{"compound": "Ca₂La₂IrRu₃Sn₄", "space_group": "Fmm2", "method": "r2SCAN", "mean distance from Ir to its 4 nearest neighbours [Å]": 2.710}